Simulation summary

hybrid DFT (HSE06) gives the Nb-vacancy pair (Nb_Zr–V_O) in monoclinic zirconium(IV) oxide (charge +2, spin 1/2, on the O site with 3 Zr at a mean 2.09 Å, about C1 symmetry, nucleus: Nb with 6 O at 1.93 to 2.24 Å, part of the defect and with the most spin) (remark: not checked against measurements) a nuclear quadrupole coupling constant for niobium-93 of 87.2 MHz and a η_Q of 0.87.

DD-PBE0 on HSE06 geometries predicts that Nb on Hf's site next to S on O's site in monoclinic HfO2 [P21/c] (charge -1, spin 1, on the O site with 3 Hf at a mean 2.08 Å, about C1 symmetry, nucleus: Nb with 6 O at 2.16 to 2.25 Å and 1 S at 2.34 Å, part of the defect and with the most spin) (remark: not checked against measurements) has a nuclear quadrupole coupling constant for niobium-93 of 66.9 MHz.

hybrid DFT (HSE06) gives the Ga-Nb pair (Ga_Sn–Nb_Sn) in rutile tin(IV) oxide [P42/mnm, no. 136] (charge +1, spin 1/2, about Cs symmetry, nucleus: Nb with 6 O at 1.86 to 2.09 Å, part of the defect, 4.81 Å from the atom with the most spin) (remark: not checked against measurements) a nuclear quadrupole coupling constant for niobium-93 of 49.7 MHz and a η_Q of 0.69.